Simulation summary

[HSE06] wurtzite GaN (#186), Nb-on-Ga substitution (NbGa), charge 0, spin 1, about C3v symmetry, nucleus: Ga with 4 N at 1.93 to 1.96 Å, 3.32 Å from the atom with the most spin, mean of 3 alike (remark: the isotropic part lacks core polarization): isotropic ⁶⁹Ga hyperfine coupling a = 35.3 MHz, axial ⁶⁹Ga hyperfine coupling b (A∥ = a + 2b) = 1.52 MHz